2H-AlN, substitutional zirconium impurity at the aluminum site next to the hydrogen interstitial, charge -1, spin 1/2, about Cs symmetry, nucleus: Zr with 1 H at 1.85 Å and 5 N at 2.09 to 2.81 Å, part of the defect and with the most spin by r2SCAN on HSE06 geometries (remark: not checked against measurements) => ⁹¹Zr quadrupole coupling constant C_Q 62.2 MHz
anatase TiO2 (space group I41/amd, no. 141), substitutional scandium impurity at the titanium site, net spin 1 μB at charge 0 and 0 μB at charge -1 by DD-r2SCAN (remark: the same atoms are lower as another defect; such values missed their lab check) => 1D effective phonon energy ħΩ, charge 0, 0/-1 CCD 39 meV, reorganization energy in charge state -1, from the optimized geometry of charge state 0 1.51 eV, Huang–Rhys factor S for relaxation in charge state -1 from the geometry of charge state 0 32, 1D effective phonon energy ħΩ, charge -1, 0/-1 CCD 43 meV, full width at half maximum of the emission band at 0 K for electron capture at charge 0 0.63 eV
bare NiAl(110), ordered monolayer of the amine C10H6F17N (R-NH2 → RNH2*, R = 1H,1H,2H,2H-perfluorodecyl), 3.46 molecules per nm², 2 per cell by rev-vdW-DF2 (remark: this kind of calculation missed its lab check; such changes were mostly too negative) => work function difference (coated minus uncoated) -1.45 eV
4H-SiC(000-1), with one H on each top C atom, etch step (*Si)3CH + HCl(g) → (*Si)3CCl + H2(g) (HCl replacing H), 0.98 nm² cell by RPBE//r2SCAN+rVV10 (remark: r2SCAN+rVV10 missed its lab check on barriers; on the hexagonally stacked one of this polytype's two terraces) => E_a (from the adsorbed state) 3.47 eV, E_TS (relative to separated reactants) 3.53 eV, reverse barrier height measured from the adsorbed product state 2.56 eV, effective barrier (largest energy rise from an earlier to a later state along the pathway, including desorption) 3.53 eV